Calculated properties

tetragonal WRuCu2 in #119 by r2SCAN meta-GGA → lowest optical-branch frequency at the BZ center (negative for an imaginary mode) 140.6 cm⁻¹
HgZnSTe in I212121, -0.75% uniaxial strain along [001] by PET-MAD-S 1.6+D3(BJ) (machine-learned potential) → Tr(κ_L)/3 at 300 K 1.350 W/m·K, directionally averaged lattice thermal conductivity at 300 K without isotope scattering 1.361 W/m·K
rhombohedral ZnIn4N4S in #160 by PET-OMAD-S (machine-learned potential) → atomic volume 16.2 Å^3/atom
cubic MgScAu2 in #225 by PET-MAD-S 1.6 (machine-learned potential) → ΔH_f -0.76 eV atom⁻¹
cubic VPt2Al in #225 by r2SCAN meta-GGA → magnetic moment 0.59 μ_B/atom
monoclinic Pb3S2BrCl in #8 by DFT-LDA → atomic volume 28.9 Å^3/atom
monoclinic InBiSb2Se2Te4 in #6 by DFT-LDA → atomic volume 29.2 Å^3/atom
rhombohedral sodium hexafluorobismuthate (NaBiF6) in #148 by GLLB-SC → CBM effective mass 1.50 m0
RbK2H3 in Immm by DFT (PBEsol) → CBM effective mass 0.51 m0
tetragonal Nb2PtNi in #139 by DFT-LDA → near-Fermi-level density of states (DOS, window half-width ≈ 0.2 eV) 0.716 states/eV per atom, ⟨v_F⟩ 5.142 10⁵ m/s
monoclinic ordered Hf0.5Zr0.5O2 in #13 by PET-OMAD-S (machine-learned potential) → lowest optical-branch frequency at the BZ center (negative for an imaginary mode) 105.7 cm⁻¹
orthorhombic Cu3TaS2Te2 in #35, P = 4 GPa by r2SCAN meta-GGA → atomic volume 21.6 Å^3/atom
Ir2PdLi3 in Cmmm by HSE06 hybrid DFT → computed electronic band gap 0.00 eV
tetragonal RbNaCdSe2 in #119 by TPSS → directionally averaged hole effective mass (harmonic mean) 0.586 m0
Ga2AlPAs2 in I-4m2 by GFN1-xTB (tight binding) → isotropic shear modulus μ (Hill approximation) 31.35 GPa, VRH-averaged elastic modulus E 80.74 GPa, second-order elastic constant C11 111.2 GPa, second-order elastic constant C12 30.65 GPa, second-order elastic constant C13 48.74 GPa, second-order elastic constant C33 91.91 GPa
tetragonal K2CdGeSe4 in #121 by r2SCAN meta-GGA → computed electronic band gap 2.15 eV